First-principles data

DFT (r2SCAN) run on polar orthorhombic (Pca21) Hf0.5Zr0.5O2 with Y on 6.25% of the cation sites and compensating vacancies on 1.56% of the O sites, (001) film at 0% biaxial strain, one quasi-random Hf15Zr15Y2O63 cell, uniform polarization reversal with oxygen crossing the cation planes, through Pbcm (remark: the same calculation in r2SCAN+rVV10 missed its lab check; real films switch at far lower fields) finished: forward-switching intrinsic E_c, from the steepest gradient of the energy–polarization path = 17.9 MV/cm, intrinsic switching field from the maximum slope of the energy path, backward = 17.4 MV/cm
r²SCAN ΔSCF on r²SCAN+rVV10 geometries run on Si(100)-(2×1) with the dangling bond of every dimer atom saturated by one Cl, N atom (in C2H6N; bonded to 2 C, and to Si of the surface; N-C 1.48 to 1.49 Å, N-surface Si 1.82 Å) of reacted Sn(NMe2)4 (split into C4H12Cl2N2Sn (with Cl2 from the slab, with no bond to the surface) and 2 × C2H6N (on Si)), coverage 0.85 per nm² (remark: not checked against measurements; other products may be lower) finished: ΔE_B(N 1s) vs. gas-phase Sn[N(CH3)2]4 (N bonded to 2 C and Sn) = 0.73 eV, initial-state shift ΔE_init(N 1s) relative to N bonded to 2 C and Sn in a free Sn(NMe2)4 molecule = 2.43 eV, final-state (screening) part of the N 1s shift (relative to N bonded to 2 C and Sn in gaseous Sn(NMe2)4) = -1.70 eV
HSE06 ΔSCF on r²SCAN+rVV10 geometries run on hydroxylated monoclinic ZrO2(-111), with 4.5 bridging OH per nm², surface O atom (bonded to Zr, and to Mo of the adsorbate; 0.8 Å above the adsorbate-free surface's top heavy atom) beside the adsorbed product of the step O-H* + MoO2Cl2 → O-MoO2Cl* + HCl, coverage 0.75 per nm² (remark: its lab check passed, but had no case like this; the product may have lower forms) finished: O 1s XPS peak position on a binding-energy scale zeroed at the adsorbate-free surface's vacuum level and calibrated with one measured line = 535.53 eV, O 1s CLS relative to the substrate component = 0.90 eV
r²SCAN on PBEsol geometries run on tungsten silicide (I4/mmm), germanium atoms randomly occupying silicon lattice sites, 3.2 per 100 lattice sites, or 5% of the Si sites finished: approximate W share of the projected DOS at the Fermi level = 82 %, approximate Si share of the projected DOS at the Fermi level = 16 %, approximate Ge share of the projected DOS at the Fermi level = 1 %